compound  symmetry  case  method  remark  largest spin moment on one atom [μB]
Al2CaO4  P21/m  calcium-site molybdenum, 1 in 4  HSE06 hybrid DFT  doubtful  2.442